DFT results

crystal & space group & case & functional & remark & result \\
\hline
monoclinic HfO$_2$ & - & interstitial ruthenium, net magnetization 2 μB (q = +2), 1 μB (q = +1) & HSE06 & the spin is unsure; such barriers missed their lab check, and real ones can be far lower & classical e⁻ capture barrier (CCD curve crossing, q$_{initial}$ = +2) 1.45 eV; Marcus barrier for conduction-band electron capture by the +2 charge state 1.33 eV \\
β-Si$_3$N$_4$ & - & selenium replacing nitrogen, on N bonded to 3 Si at 1.74 Å on average, magnetization 0 μB per cell at charge -1 and 1 μB per cell at charge -2, not the lowest-energy form at charge -1 & HSE06 & it has rearranged away from the named sites; one charge is never the lowest (negative U); from an extrapolated curve; such barriers missed their lab check, and real ones can be far lower & classical e⁻ capture barrier (CCD curve crossing, q$_{initial}$ = -1) 0.03 eV \\
4H-SiC & P63mc & interstitial C, net spin 1 μB at charge -1 and 0 μB at charge -2 & DD-r2SCAN & such barriers missed their lab check, and real ones can be far lower & classical e⁻ capture barrier (CCD curve crossing, q$_{initial}$ = -1) 0.01 eV; Marcus barrier for conduction-band electron capture by the -1 charge state 0.01 eV \\
wurtzite GaN & - & copper replacing gallium, net magnetization 1 μB (q = -1), 0 μB (q = -2) & HSE06 & such barriers missed their lab check, and real ones can be far lower & classical e⁻ capture barrier (CCD curve crossing, q$_{initial}$ = -1) 0.01 eV; Marcus barrier for conduction-band electron capture by the -1 charge state 0.02 eV \\
diamond cubic Si & No. 227 & complex formed by platinum on a lattice site and tin on a lattice site, net magnetization 1 μB (q = +1), 0 μB (q = 0) & HSE06 & the spin is unsure; from an extrapolated curve; such barriers missed their lab check, and real ones can be far lower & classical hole-capture energy barrier from the crossing of the configuration-coordinate curves, initial charge 0 0.08 eV \\